DFT results

[r²SCAN] layered perovskite K2SrTa2O7, S_O defect (site 1 of 3), 1 of 14 replaced: cell length a = 3.979 Å, c-axis lattice parameter = 22.90 Å, average bond length at the dopant site (2 nearest neighbors) = 2.491 Å, relative change in volume per atom = 4.743 %
[PBEsol] Hf3Pt2NiAl3 (P31m), V_Pt[0] defect, 27-atom simulation cell, with respect to the elemental phases: ΔE_f = 3.6 eV
[r2SCAN+D4] CsLiCdO2 (P-1), (010) face, film thickness 22.5 Å: ionization energy = 3.8 eV
[TASK] CaPdPtGe2 (I-4m2): average DOS within approximately ±0.4 eV of the Fermi level = 0.436 states/eV per atom
[HSE03] SrNiCu2Ga4 (R-3m), (10-10) face, film thickness 3.6 Å: vacuum work function = 4.0 eV
[PBEsol] Mg3Ga (Pmmn), Hg_Ga defect, 1 of 8 replaced: substitution energy E_sub = -0.5 eV
[optB88-vdW] Ba6IrPt (R-3), (11-20) surface, 11.4 Å film: vacuum work function = 1.0 eV
[HSEsol] YBiO2I2 (P4mm): theoretical bandgap energy = 2.5 eV
[HSE06] TiPdNiAl (F-43m), (110) face, film thickness 8.5 Å: vacuum work function = 4.2 eV
[r2SCAN+rVV10] VCr8 (I4/mmm), (100) face, film thickness 4.2 Å (remark: doubtful: the cells may be in different spin or electronic states, so their differences needn't come from the stated change): average DOS within approximately ±0.2 eV of the Fermi level = 0.757 states/eV per atom
[OFR2] Cu3Au-type TiIr3, (111) face, film thickness 11.1 Å: surface energy per unit area = 2.7 J m⁻²
[HSE06] Sc2BiSe (R-3m), (10-10) face, film thickness 4.6 Å (remark: doubtful): vacuum work function = 4.2 eV
[r²SCAN] Ca2MnSnSe4 (P2/m), V_Ca[0] defect (site 2 of 2), 32 atoms per supercell: average outward displacement of the defect's nearest neighbors = 0.147 Å, largest displacement magnitude among host-lattice atoms = 0.221 Å
[PBEsol] CsCl-type ScZn, (110) face, film thickness 7.0 Å: vacuum work function = 4.0 eV
[WC] MgLa2O4 (Cmce), (110) surface, 12.5 Å film: EA = 1.1 eV
[PBEsol] YLu3Sc4In2N10 (C2) (remark: doubtful): average electron effective mass = 0.31 m_e
[HSE06] cubic CaZrF6 (Fm-3m), (001) surface, 4.3 Å film: mean nearest-neighbour (NN) spacing = 2.037 Å, vertical distance between the film's topmost and bottommost nuclei = 3.883 Å, closest atom–atom distance = 1.942 Å
[PBEsol] In2Al (C2/c), Cd_Al defect, 1 of 8 replaced: substitution energy E_sub = 0.0 eV
[PBEsol] La2IrGe3 (P6/mmm), Hf_La defect (next to 12 Ge), 1 of 8 replaced: substitution energy E_sub = 2.1 eV
[PBEsol] Cd2SeTe (P4/nmm): average DOS within approximately ±0.2 eV of the Fermi level = 0.323 states/eV per atom
[PBEsol] Ta10Nb, thin (001)-oriented layer, around 7 Å thick, {510} surface in the parent cubic setting: cell length a = 3.287 Å, length of lattice vector b = 16.65 Å, mean nearest-neighbour (NN) spacing = 2.724 Å, separation of the outermost nuclei along the surface normal = 6.022 Å
[PBEsol] SnGe3Te4 (R3m), Te_Ge[0] defect, 32-atom simulation cell, with respect to the elemental phases (remark: doubtful): ΔE_f = 0.8 eV
[r²SCAN] CsAuTeSe2 (C2/c): ΔH_f = -0.6 eV per atom
[PBEsol] Hf5Sn3B4N4 (Cm): volume = 14 Å^3/atom
[r2SCAN+rVV10] TiMo3Se2Te6 (P3m1), V_Se[0] defect (next to 3 Ti), 36 atoms per supercell: average DOS within approximately ±0.4 eV of the Fermi level = 0.157 states/eV per atom
[rMS-RPBEl] Cu2HgSiS2Se2 (Fmm2), (110) face, film thickness 13.9 Å: ionization energy = 5.3 eV
[MACE-MPA-0 (machine-learned potential)] CsRhS2 (C2/m): volume = 23 Å^3/atom
[PET-OMat-S (machine-learned potential)] Cu5Co2PtNi6 (Cm): Hill shear modulus = 65.39 GPa, VRH Young's modulus = 174.9 GPa, ω_max(Γ) of the simulation cell = 276.3 cm^-1, Poisson's ratio (Hill) = 0.337, longitudinal sound speed in the polycrystalline material = 5.141 km s⁻¹, shear sound speed (polycrystalline) = 2.548 km s⁻¹
[r²SCAN] Mg2Cd3Se2Te3 (Imm2): m_h* (harmonic average over directions) = 0.367 m_e
[BEEF-vdW] Pd3C (R-3c): average DOS within approximately ±0.4 eV of the Fermi level = 0.405 states/eV per atom
[PBEsol] Sr2YAsO6 (R-3), neutral Li interstitial, 30-atom cell (remark: doubtful: the moment doesn't fit the electron count, so bands are partly filled on this k-mesh): theoretical largest spacing between adjacent energy levels near the Fermi level = 2.688 eV, theoretical energy separation between the highest filled and lowest empty states = 0.000 eV
[r2SCAN+rVV10] V5CoPt4 (P4/mmm), (110) face, film thickness 7.5 Å: theoretical bandgap energy = 0.0 eV